Simulation summary

Calculations on tetragonal VW4Cr3 (space group P4/mmm) with DFT-r2SCAN yield an elastic stiffness C11 of 508 GPa, an elastic stiffness C12 of 184 GPa, an elastic stiffness C13 of 180 GPa, an elastic stiffness C33 of 498 GPa, an elastic stiffness C44 of 106 GPa and an elastic stiffness C66 of 108 GPa.